Simulation summary

When titanium substituting for a single rhodium atom 0.8 Å beneath the silicon-terminated (011) surface of RhSi in the MnP structure (crystal axes b, a, c in order of increasing length) is calculated with r2SCAN+rVV10 on rescaled rev-vdW-DF2 geometries (remark: the same calculation in rev-vdW-DF2 missed its lab check on pure metals), the Ti-for-Rh substitution energy vs. solid titanium and rhodium is 1.10 eV and the seg. energy (ref. like site at depth 3.3 Å, negative favors this site) is 0.22 eV. We ran RPBE on rescaled rev-vdW-DF2 geometries on substitutional Ag on one Al site 4.0 Å below the Al-terminated Al₃Ta(110) surface (remark: the same calculation in rev-vdW-DF2 missed its lab check on pure metals) and found that its Ag-for-Al substitution energy vs. solid silver and aluminum is 1.32 eV.